TeS (P212121), neutral S-on-Te antisite (site 1 of 2), 32-atom cell, S-rich
functional: HSE06+D3(BJ)
remark: doubtful: it includes the strain energy of another functional's geometry
defect formation energy: 0.01 eV

ScTiMn4 (F-43m), neutral Sc vacancy, 24-atom cell, from the pure elements
functional: AM05
remark: doubtful: it includes the strain energy of another functional's geometry
defect formation energy: 5.07 eV

Li2SrSiO4 (I-42m), neutral O interstitial, 32-atom cell, from the pure elements
functional: PBEsol
defect formation energy: 1.49 eV

trigonal PtCaP (No. 164), neutral missing Pt atom, relative to the pure elements, supercell of 54 atoms
functional: r2SCAN
remark: doubtful
defect formation energy: 1.77 eV

trigonal SnHf₂Pb₃O₉ (No. 156), neutral missing Hf atom (site 1 of 2), relative to the pure elements, supercell of 30 atoms
functional: PET-OMat-S (machine-learned potential)
defect formation energy: 15.18 eV

Hg7Se3Te4 (Cm), neutral Se vacancy (site 1 of 3), 42-atom cell, from the pure elements
functional: WC
remark: doubtful: it includes the strain energy of another functional's geometry
defect formation energy: 2.41 eV

trigonal Pb₃Fe₂TaO₉ (No. 164), neutral missing O atom (next to 2 Fe), relative to the pure elements, supercell of 30 atoms
functional: HSE06
remark: doubtful: it includes the strain energy of another functional's geometry
defect formation energy: -0.50 eV

Pt7Cu5 (Pmm2), neutral H interstitial, 36-atom cell, Cu-rich
functional: PBEsol
defect formation energy: 0.16 eV

Li2TlMnBr6 (P-1), neutral Li interstitial, 30-atom cell, from the pure elements
functional: PET-OMat-S (machine-learned potential)
defect formation energy: -2.35 eV

Pd₂PtTe₃Se₃, neutral missing Se atom in a sheet, relative to the pure elements, supercell of 36 atoms
functional: PBEsol
defect formation energy: 1.29 eV

tetragonal Mo₃V₄Ti (No. 123), neutral missing Ti atom, relative to the pure elements, supercell of 32 atoms
functional: PBEsol
defect formation energy: 2.95 eV

monoclinic Zn₅YMg₇ (No. 8), neutral missing Mg atom (next to 6 Mg, 2 Y and 4 Zn), relative to the pure elements, supercell of 26 atoms
functional: r2SCAN
defect formation energy: 0.84 eV

trigonal Zn₈AgMg₃ (No. 156), neutral missing Mg atom (next to 3 Ag, 1 Mg and 12 Zn), relative to the pure elements, supercell of 36 atoms
functional: PBEsol
defect formation energy: 1.31 eV

CaZnSi2N4 (I-4), neutral Ca vacancy, 40-atom cell, from the pure elements
functional: HSE06
remark: doubtful: it includes the strain energy of another functional's geometry
defect formation energy: 7.03 eV

Y2PdCu3Ga4 (P-4m2), neutral Y vacancy, 30-atom cell, from the pure elements
functional: r²SCAN+SOC
remark: doubtful: it includes the strain energy of another functional's geometry
defect formation energy: 4.11 eV

orthorhombic PdZrSi (No. 62), neutral missing Si atom, relative to the pure elements, supercell of 24 atoms
functional: LDA
remark: doubtful: it includes the strain energy of another functional's geometry
defect formation energy: 3.92 eV

trigonal Ga₃N₂P (No. 156), neutral missing Ga atom (next to 1 N), relative to the pure elements, supercell of 24 atoms
functional: HSE06
remark: doubtful: it includes the strain energy of another functional's geometry
defect formation energy: 2.01 eV

monoclinic ordered Sc₀.₅Al₀.₅N (No. 8), neutral missing Sc atom (site 3 of 3), relative to the pure elements, supercell of 36 atoms
functional: SCAN
remark: doubtful: it includes the strain energy of another functional's geometry
defect formation energy: 9.08 eV

rhombohedral AlIn₆As₄Sb₃ (No. 160), neutral missing As atom (site 1 of 4), relative to the pure elements, supercell of 42 atoms
functional: r²SCAN+D3(BJ)-ATM
remark: doubtful: it includes the strain energy of another functional's geometry
defect formation energy: 2.65 eV

tetragonal MgSrBa₂ (No. 99), neutral missing Ba atom (12-fold site), relative to the pure elements, supercell of 32 atoms
functional: r2SCAN
defect formation energy: 0.83 eV

Pb2Cd2SSe3 (P1), neutral Cd vacancy (next to 2 S and 2 Se), 32-atom cell, from the pure elements
functional: r²SCAN+rVV10
remark: doubtful: it includes the strain energy of another functional's geometry
defect formation energy: 3.38 eV

monoclinic ordered Sr₀.₇₅Ca₀.₂₅Al₂ (No. 8), neutral missing Al atom (site 1 of 4), relative to the pure elements, supercell of 36 atoms
functional: PET-OMAD-S (machine-learned potential)
defect formation energy: 1.36 eV

monoclinic Zn₄Mg₂S₃Se₃ (No. 6), neutral missing Se atom (site 2 of 3), relative to the pure elements, supercell of 24 atoms
functional: r2SCAN
defect formation energy: 4.09 eV

monoclinic Pb₄SSe₂Te (No. 10), neutral Te on the Pb site (next to 1 S, 3 Se and 2 Te), relative to the pure elements, supercell of 32 atoms
functional: r2SCAN
remark: doubtful: the cells may differ in a second way, such as a distortion that only some of them made, so their differences needn't come from the stated change
defect formation energy: 1.88 eV